First-principles data

| Crystal | Space group | System | experiment | Functional | Remark | Result |
|---|---|---|---|---|---|---|
| LaScAlGaO$_{6}$ | R3 | - | - | r2SCAN meta-GGA | - | formation energy -3.20 eV per atom |
| TaMoS$_{3}$Te | P3m1 | neutral vacancy on the S sublattice (site 3 of 3), 24-atom cell, from the pure elements | - | SevenNet-0 (machine-learned potential) | doubtful: it includes the strain energy of another functional's geometry | E$_{f}$ 2.62 eV |
| (11$\bar{2}$0)-oriented hexagonal molybdenum phosphide surface | - | 6.4 Å film | - | DFT (PBE) | - | electronic density of states near the Fermi level (within about 0.2 eV) 0.757 states/eV per atom |
| MoAl$_{12}$ | Im$\bar{3}$ | - | - | SevenNet-l3i5 (machine-learned potential) | - | average volume per atom 16.8 Å3/atom |
| Si$_{11}$PC$_{4}$ | Imm2 | - | - | revTPSS | - | electronic density of states near the Fermi level (within about 0.4 eV) 0.155 states/eV per atom |
| WGeSi | Cm | neutral vacancy on the Ge sublattice (next to 2 Ge, 3 Si and 5 W), 36-atom cell, from the pure elements | - | DFT (PBEsol) | - | E$_{f}$ 1.87 eV |
| Pt3SeS5 | R3 | - | - | optB88-vdW | doubtful: it includes the strain energy of another functional's geometry | formation energy -0.49 eV per atom |
| triclinic ruthenium tetraphosphide | - | neutral Ru antisite on the P site (site 1 of 6), 30-atom cell | undoped RuP4 (h, triclinic, P-1): band gap = 0.64 eV (powder, 400 to 550 K, thermal gap, twice the resistivity activation energy, resistivity vs temperature) | HSE06@PBE | - | calculated maximum bandgap in the neighbourhood of the Fermi energy 0.835 eV; calculated electronic gap between occupied and empty levels 0.835 eV; M$_{tot}$ per cell 0.996 μ_B; largest on-site spin moment 0.480 μ_B |
| Zr2Ir | I4/mcm | (101) surface, 4.3 Å film | - | DFT-LDA | - | work function Φ 3.86 eV |
| Al$_{4}$As$_{3}$Sb | Amm2 | Ge-for-Sb substitution, 25% Ge | - | DFT (PBE) | - | cell parameter a 4.070 Å; cell length b 8.290 Å; lattice parameter c 11.76 Å; doped-site bond distance d$_{avg}$, averaged over the 4 nearest neighbours 2.473 Å; lattice volume change on a per-atom basis -1.382 % |
| La$_{2}$OSe$_{2}$ | Pnma | - | - | SevenNet-l3i5 (machine-learned potential) | - | average volume per atom 25.6 Å3/atom |
| (010)-oriented Sc$_{3}$In$_{2}$N$_{5}$ surface | Immm | 4.5 Å film | - | r2SCAN meta-GGA | - | avg. NN distance r$_{NN}$ 2.193 Å; slab thickness d between the centres of the outermost atoms 2.384 Å; minimum nearest-neighbour distance 2.105 Å |
| MnP-type WP | Pnma | - | - | DFT (PBE) | - | electronic density of states near the Fermi level (within about 0.2 eV) 0.409 states/eV per atom |
| Sn4Hf3GeN8 | Pm | - | - | PET-OMat-S (machine-learned potential) | - | bulk modulus K 79 GPa |
| Hf2Zr3TaN6 | P3m1 | - | - | DFT (PBE) | - | formation energy -1.60 eV per atom |
| Sc$_{6}$CdIn | P$\bar{6}$m2 | neutral C interstitial defect, 24-atom cell | - | DFT (PBEsol) | - | max. displacement of host atoms 0.064 Å |
| GaTaC$_{2}$ | R3m | neutral Ga antisite on the Ta site, 28-atom cell | - | rSCAN | doubtful: the moment doesn't fit the electron count, so bands are partly filled on this k-mesh | calculated maximum bandgap in the neighbourhood of the Fermi energy 1.048 eV; calculated electronic gap between occupied and empty levels 0.000 eV |
| HfGeSnSiO$_{8}$ | I$\bar{4}$m2 | - | - | DFT-LDA | doubtful: it includes the strain energy of another functional's geometry | formation energy -2.56 eV per atom |
| lanthanum lutetium oxide (LaLuO$_{3}$) | P2$_{1}$/m | - | LaLuO3 (perovskite, Pnma): optical gap = 5.6 eV | PBE0@PBE | - | calculated E$_{gap}$ 6.62 eV |
| wurtzite CdSe | P63mc | - | band gap = 1.7 eV (hexagonal) | HSE03 | - | calculated E$_{gap}$ 1.30 eV |
| Mn$_{4}$SbAs$_{3}$ | P$\bar{6}$m2 | - | - | DFT (PBEsol) | doubtful: it includes the strain energy of another functional's geometry | mixing energy relative to MnSb and MnAs in the P63/mmc structure 29.94 meV/atom |
| Ga3AlIn2N6 | P31m | (10-10) surface, 14.8 Å film | - | DFT (PBEsol) | - | calculated minimum vertical band gap 1.238 eV |
| (11$\bar{2}$0)-oriented Al$_{2}$PAs surface | P3m1 | 7.9 Å film | - | HSE06@PBE | - | calculated minimum vertical band gap 2.518 eV |
| Pt$_{2}$GeSi | P2$_{1}$/m | Zn-for-Pt substitution (site 2 of 2), 12.5% Zn | - | DFT (PBEsol) | - | electronic density of states near the Fermi level (within about 0.4 eV) 0.304 states/eV per atom |
| Ge$_{5}$Si$_{3}$ | P3m1 | Sb-for-Ge substitution (site 4 of 10), 3.33% Sb | - | GFN1-xTB (tight binding) | - | calculated electronic gap between occupied and empty levels 0.000 eV |
| (0001)-oriented phenacite-type germanium(IV) nitride surface | - | 6.2 Å film | - | PBE+D3 | doubtful: it includes the strain energy of another functional's geometry | surface energy 2.05 J/m² |
| ScHfCo2 | Fm-3m | - | - | PET-OMat-S (machine-learned potential) | - | formation energy -0.40 eV per atom |
| layered hexagonal AlN | P63/mmc | (10-10) surface, 17.2 Å film | AlN (phase not stated): electron affinity = 1.9 eV (clean surface, approximate) | DFT (PBE) | - | EA 2.64 eV |
| NbMoN$_{2}$ | P6$_{3}$/mmc | Hf-for-Nb substitution, 1 in 8 | - | DFT (PBE) | doubtful | energy of substitution -0.65 eV |
| Ga4InAlP3As3 | P1 | - | - | DFT (PBE) | doubtful: it includes the strain energy of another functional's geometry | formation energy -0.35 eV per atom |
| caesium dichloroiodide (CsICl$_{2}$) | R$\bar{3}$m | (11$\bar{2}$0)-oriented surface, 12.0 Å film | - | PBE+D3 | - | EA 3.51 eV |
| (11$\bar{2}$0)-oriented HfMoN$_{2}$ surface | P$\bar{6}$m2 | 5.5 Å film | - | DFT (PBEsol) | - | work function Φ 3.61 eV |